First-principles data

According to GGA-PBEsol, KOTl [C2/m] (-3.6% strain along the [010] axis, no transverse cell relaxation) has a mean electron mass of 0.38 m_e.